* Ba₃In₂WO₉ in #164, V_Ba× (site 2 of 2), 45-site supercell, all Δμ = 0 relative to the elemental phases: DFT (r2SCAN) E_form 8.9 eV
* Ru₂Rh₂NiAl₅ in #99, (110)-oriented surface, 6.3 Å thick layer: hybrid DFT (HSE06) computed VBM–CBM gap 0.0 eV
* manganese aluminum, thin (100)-oriented layer, slab thickness of about 8 Å, indexed in the ordered cell, Al atoms nearest the surface replaced with In: DFT-LDA net spin moment 1.0 Bohr magnetons per atom
* InGa2N2As in Imm2, (100) surface, 5.2 Å film: r2SCAN+SOC (remark: doubtful: it includes the strain energy of another functional's geometry) surface energy per unit area 0.9 J/m^2
* NaCdAs in #62, (001)-oriented surface, 4.0 Å thick layer: DFT (r2SCAN) surface energy per unit area 0.5 J/m^2
* La₃Ti₄O₁₂ in #38: r2SCAN+D3(BJ) mean density of states in a window of roughly ±0.4 eV centred on E_F 0.246 states/eV per atom
* YNi₂GeP in #107, V_Ge×, 25-atom host supercell: PBEsol+DMFT long-time d-shell moment in the paramagnet (maximum over sites) 0.071 Bohr magnetons, instantaneous d-shell moment (maximum over sites) 0.981 Bohr magnetons
* Ga₂AlPAs₂ in #44, (010)-oriented surface, 11.9 Å thick layer: PET-OMat-S (machine-learned potential) surface energy per unit area 0.6 J/m^2
* CrIr in #187, (112̄0)-oriented surface, 6.6 Å thick layer: r2SCAN+rVV10 (remark: doubtful: the cells may be in different spin or electronic states, so their differences needn't come from the stated change) electron work function 4.7 eV
* Pt₆Cu₅Al in #65, (010)-oriented surface, 5.9 Å thick layer: DFT (r2SCAN) ⟨d_NN⟩ 2.564 Å, slab thickness d between the centres of the outermost atoms 4.197 Å, shortest interatomic distance 2.514 Å
* In₂Ga₃P₃S₃ in #25: DD-RSH-CAM computed VBM–CBM gap 2.3 eV
* MgLaAgSi2 in I-4m2, neutral Si-on-Mg antisite, 25-atom cell: HSEsol mean density of states in a window of roughly ±0.4 eV centred on E_F 0.344 states/eV per atom